Simulation summary

Within PET-OMAD-S (machine-learned potential), orthorhombic HfTi2Ta2NbN6 (space group Pmm2) (remark: doubtful: the cell and its end members may not have kept one structure) is found to have an alloy formation enthalpy from the Pmm2 parent compounds HfTi2Nb3N6 and HfTi2Ta3N6 of -2.657 meV atom⁻¹.